First-principles data

HSE (25% exact exchange, 33% in cubic BN) run on BAs, doped with 10^19.36 cm⁻³ Be, grown at 800 °C with anion share 0 and 10^−1 bar of hydrogen, annealed at 700 °C finished: acceptor level = 0.0488 eV
PBEsol run on HfO2: polar orthorhombic HfO2 with 1 C and 3 Si added, and 3 Hf removed, structure dd4fb5 finished: energy from the start = -1.34 eV
The DFT code (rVV10) run on chabazite-type SiO2 with 1 bridging CF2 groups finished: stiffness under even strain = 40.9 GPa, static permittivity = 2.99, binding of H2O = 45.7 kJ/mol
DFT (r2SCAN) run on AlBO3 (C2/c) finished: formation energy = -2.9 eV per atom
r²SCAN+D4 run on SiNI (Pca21) finished: volume = 21 Å³ per atom
r²SCAN+rVV10 run on rock salt rubidium chloride finished: formation energy = -2.3 eV per atom; vs observed: formation enthalpy -104.9 kcal/mol, or -2.274 eV/atom (298 K)
DFT (r2SCAN) run on Al5Ba3 (P63/mmc) finished: density = 3.87 g/cm³, energy above competing phases = 4 meV/atom, cohesive energy = 3.30 eV/atom, states at Fermi level = 0.42 per eV per atom
r²SCAN+rVV10 run on Pd3NaH (Pm-3m) finished: volume = 13 Å³ per atom
HSE06 with charge correction, and PBE+U band edges corrected to HSE06 run on Ca in Al16Ga20N36 finished: level above the valence edge = 1.006 eV
RPBE run on Al3Ba (Cmcm), compare: mixture finished: volume in RPBE = 26.93 Å³ per atom, formation energy in RPBE = -0.212 eV per atom
RPBE run on Ga11Re10Si9(010) surface (P2) (remark: on the Ga4Si side of (010), nearest to Si) finished: energy of CO's fragments side by side in RPBE = -0.90 eV
DFT-PBE run on InNi2Sc2 (P4/mbm) finished: volume = 17 Å³ per atom